Computed values

| Formula | Symmetry | System | Functional | Result |
|---|---|---|---|---|
| HfTaNb2N4 | P-6m2, No. 187 | - | PBEsol | lowest optical phonon frequency at Γ (imaginary shown as negative) 86.62 1/cm; ab-plane electron-phonon resistivity at room temperature 18.91 μΩ cm; phonon resistivity ρ_ph parallel to c at room temperature 59.88 μΩ cm; EPC constant λ 0.211; electron mean free path at room temperature 12.60 nm |
| half-Heusler TiNiGe | F-43m, No. 216 | - | PET-OMat-S (machine-learned potential) | lowest optical phonon frequency at Γ (imaginary shown as negative) 235.1 1/cm; directionally averaged lattice thermal conductivity κ_L at room temperature 19.40 W/(m·K); isotropic average of the lattice thermal conductivity tensor at room temperature in the absence of isotopic disorder 21.45 W/(m·K) |
| PtAg3 | Pmmm | - | PBEsol | lowest optical phonon frequency at Γ (imaginary shown as negative) 76.62 1/cm; EPC constant λ 0.153; electron mean free path at room temperature 32.49 nm |
| galena (PbS) | Fm-3m | +2.4% biaxial strain in the (001) plane | PBEsol | lowest optical phonon frequency at Γ (imaginary shown as negative) -34.46 1/cm |